| Compound | Space group | Case | Method | Result |
|---|---|---|---|---|
| Ta2CrRu | Fm-3m | gold substitutional on ruthenium (Au_{Ru}), 1/8 substitution | DFT (PBEsol) | substitution energy 2.05 eV |
| CuHg2GaS4 | I-4 | aluminum substitutional on mercury (Al_{Hg}) (site 1 of 2), 1/8 substitution | r2SCAN meta-GGA | substitution energy -1.21 eV |
| Co2Ni3 | C2/m | - | PBEsol+SOC | net magnetic moment μ 1.04 Bohr magnetons per atom |
| Ga2AlB2P5 | Cm | S substituting for P (site 5 of 5), 10% S | v2-sregTM | calculated widest band gap in the vicinity of the Fermi level 0.840 eV; calculated ε(lowest unoccupied) − ε(highest occupied) 0.000 eV |